Simulation summary

1. HfAgZn (P-6m2, No. 187): HSE06 hybrid DFT (remark: doubtful: it includes the strain energy of another functional's geometry) ΔE_f -0.04 eV/atom
2. BaSrCa2Pt (P4/mmm, No. 123): GGA-PBEsol cell parameter a 5.707 angstrom, unit-cell parameter c 5.936 angstrom, density 4.296 g/cm3, average nearest-neighbor distance 3.113 angstrom